DFT results

[vdW-DF2] sodium β-alumina (NaAl11O17): formation energy per atom = -3.31 eV/atom